Computed values

Q: What does RPBE on rescaled rev-vdW-DF2 geometries give for one S atom in Mo(110) (substitutional site, top surface layer) (S displaced from the lattice site after relaxation) (remark: the same calculation in rev-vdW-DF2 missed its lab check on pure metals)?
A: The substitution energy of S for Mo (S referenced to gas-phase H2S minus H2, Mo to solid Mo) is -1.21 eV and the ΔE_seg (this site minus the equivalent site at 4.4 Å depth) is -2.85 eV.